Simulation summary

crystal; space group; system; theory; remark; total magnetic moment per atom [μ_B/atom]
Na2MgV2O7; P-421m; -; PBE+U; -; 0.00
Bi2FeAlO6; R3; +3% biaxial strain in the (0001) plane; vdW-DF-cx; not the ground state; 0.50
F12 Ni3 Rb2 Zr1; No. 166; -; PBE+U; -; 0.11
Ca2TiMnO6; P4/mmm; -; LDA; not the ground state; 0.30
Fe2 Tl1; No. 65; -; GGA-PBE; not the ground state; 0.00
MgMnTe2; P3m1; -; GGA-PBEsol; not the ground state; 1.25
Mn1 O4 Si1; No. 198; -; r²SCAN; -; 0.50
Fe1 Se2 Zn1; No. 115; under uniaxial strain of +2% in the [001] direction; rev-vdW-DF2; -; 0.00